Simulation summary

When the reaction O-H* + MoO2Cl2 → O-MoO2Cl* + HCl at a full inhibitor layer of butanethiol (bound by BuSH + OH* → C4H9S* + H2O; 3.8 per nm²) on hydroxylated monoclinic HfO2(-111), with 2.3 terminal OH and 2.3 bridging OH per nm² (1.31 nm² cell, gas at 10 Pa) is calculated with transition-state theory on ωB97M-V//r2SCAN+rVV10 (remark: not checked against measurements; from a constrained structure, not a true saddle; the inhibitors move aside, over an unknown barrier; the products lie above the transition state; the separated products may be too high; with estimated vibrations), the log10 of the net rate per site in s⁻¹ at 250 °C, ignoring competing reactions is -7.2, the log10 of the net rate per site in s⁻¹ at 400 °C, ignoring competing reactions is -5.2 and the log10 of the net rate per site in s⁻¹ at 550 °C, ignoring competing reactions is -4.0.
When the reaction [C2H3O2]* + HfCp2Me2 → Me* + [C2H3O2]Hf(C5H5)2Me* (HfCp2Me2 = bis(cyclopentadienyl)dimethylhafnium) at a full inhibitor layer of acetic acid (bound by AcOH → C2H3O2* + ½ H2; 6.7 per nm²) on bare Cu(111) surface (1.48 nm² slab cell, gas phase at 10 Pa) is calculated with transition-state theory on r2SCAN+rVV10 (remark: not checked against measurements; with estimated vibrations), the Arrhenius activation energy referenced to the adsorbed state at 250 °C is 1.82 eV, the base-10 logarithm of the Arrhenius A factor for reaction from the adsorbed precursor state in s⁻¹ at 250 °C is 12.0, the log10 of the surface reaction rate constant relative to the adsorbed state, k in s⁻¹, T = 250 °C is -5.5 and the log10 of the reactive sticking probability at 250 °C is -20.0.
We ran transition-state theory on rev-vdW-DF2//r2SCAN+rVV10 on the reaction O-[C3H9Si]* + Hf(NMe2)4 → O-Hf(NMe2)3* + [C3H9Si]NMe2 (Hf(NMe2)4 = tetrakis(dimethylamido)hafnium) at a full inhibitor layer of (dimethylamino)trimethylsilane (bound by SiMe3(NMe2) + H* → SiC3H9* + C2H7N; 2.5 per nm²), less one molecule per cell, on a-Si2N2O (NH2: 1.7 nm⁻², OH: 3.4 nm⁻², NH: 3.4 nm⁻²) (1.18 nm² slab cell, gas phase at 10 Pa) (remark: not checked against measurements; from a constrained structure, not a true saddle; its edge-sharing tetrahedra may be unusually reactive; one patch of a glass that a learned potential made; the slab has a lower form; with estimated vibrations) and found that its log10 of the surface reaction rate constant relative to the adsorbed state, k in s⁻¹, T = 250 °C is -17.0.
We ran r2SCAN+rVV10 on tricarbonyl(trimethylenemethane)ruthenium adsorbed on a full inhibitor layer of 1-hexene (bound by BuCHCH2 → C6H11* + ½ H2; 4.4 per nm²) on bare Ru(0001) (1.57 nm² cell) and found that its closest-contact distance r_min from adsorbate H to inhibitor H is 2.16 Å, its vertical position of the precursor's Ru atom relative to the topmost non-hydrogen atom of the unperturbed layer, positive above is 1.0 Å and its q_Bader of the adsorbed molecule is -0.01 e.
We ran transition-state theory on r2SCAN+rVV10 on the reaction [C6H5N]H* + InCp → [C6H5N]In* + CpH (InCp = (cyclopentadienyl)indium) at a full inhibitor layer of aniline (bound by aniline → C6H6N* + ½ H2; 4.5 per nm²), less one molecule per cell, on bare TiN(100) (1.78 nm² cell, gas at 10 Pa) (remark: not checked against measurements; its electronic state is in doubt; with estimated vibrations) and found that its log10 of the net rate per site in s⁻¹ at 150 °C, ignoring competing reactions is -9.9, its log10 of the net rate per site in s⁻¹ at 250 °C, ignoring competing reactions is -7.9 and its log10 of the net rate per site in s⁻¹ at 350 °C, ignoring competing reactions is -6.6.
We ran transition-state theory on r2SCAN+rVV10 on the reaction [C4H9S]* + Mo(cht)(CO)3 → [C4H9S]Mo(cht)(CO)2* + CO (Mo(cht)(CO)3 = tricarbonyl(cycloheptatriene)molybdenum) at a full inhibitor layer of butanethiol (bound by BuSH → C4H9S* + ½ H2; 6.1 per nm²) on bare W(110) (1.48 nm² cell, gas at 10 Pa) (remark: not checked against measurements; from a constrained structure, not a true saddle; its electronic state is in doubt; with estimated vibrations) and found that its base-10 logarithm of the Arrhenius A factor for reaction from the adsorbed precursor state in s⁻¹ at 250 °C is 9.4 and its log10 of the surface reaction rate constant relative to the adsorbed state, k in s⁻¹, T = 250 °C is -64.0.
When the reaction MoH2(C5H5)* + H2 → MoH3* + CpH on amorphous Si3N4 with 4.3 NH2 and 4.3 NH per nm², carrying the product of N-H* + MoCp2H2 → N-MoH2(C5H5)* + CpH (A = 1.16 nm² per cell) is calculated with HSE06-D3(BJ)//r2SCAN+rVV10 (remark: not checked against measurements; a lower path may exist; its edge-sharing tetrahedra may be unusually reactive; one patch of a glass that a learned potential made; the slab has a lower form), the ETS relative to the separated reactants is 0.49 eV.
When the reaction O-H* + MoCl5 → O-MoCl4* + HCl at a full inhibitor layer of (dimethylamino)dimethyl(octyl)silane (bound by SiMe2(nOct)(NMe2) + H* → SiC10H23* + C2H7N; 2.8 per nm²) on a-SiO2 with an OH site density of 4.1 sites/nm² (1.45 nm² slab cell, gas phase at 10 Pa) is calculated with transition-state theory on HSE06-D3(BJ)//r2SCAN+rVV10 (remark: not checked against measurements; a higher saddle may lie on the way; an unconfirmed saddle; one patch of a glass that a learned potential made; the slab has a lower form; with estimated vibrations), the log10 of the surface reaction rate constant relative to the adsorbed state, k in s⁻¹, T = 400 °C is -13.7.